According to HSE06 hybrid DFT, Au on Ga's site in wurtzite GaN (space group P63mc) (charge -1, spin 1/2, about C3v symmetry, nucleus: Ga with 4 N at 1.92 to 1.96 Å, 3.21 Å from the atom with the most spin, mean of 3 alike) has a ⁶⁹Ga quadrupolar coupling constant CQ of 8.70 MHz, a ηQ of 0.84, an integrated spin magnetization in the atom's Voronoi volume of 0.000 electrons, a spin-up minus spin-down s occupation in the atom's PAW sphere of -0.002 electrons, a PAW-sphere p spin population of the atom of -0.004 electrons and an atomic d spin population ρd (PAW sphere) of 0.004 electrons. At the HSE06 hybrid DFT level, the beryllium-calcium pair (Be_{Ga}–Ca_{Ga}) in β-Ga2O3 (charge -1, spin 1/2, on the Ga site with 4 O at a mean 1.84 Å and the Ga site with 6 O at a mean 2.00 Å, about C1 symmetry, nucleus: Ga with 4 O at 1.84 to 1.87 Å, 2.92 Å from the atom with the most spin) shows a ⁶⁹Ga quadrupolar coupling constant CQ of 21.6 MHz, a ηQ of 0.56, an integrated spin magnetization in the atom's Voronoi volume of -0.002 electrons, a spin-up minus spin-down s occupation in the atom's PAW sphere of -0.001 electrons and a PAW-sphere p spin population of the atom of -0.001 electrons.